Simulation summary

According to r²SCAN+D3(BJ), arsenic(II) sulfide in C2/c, no. 15 has a shortest As nearest-neighbor distance of 2.228 Å.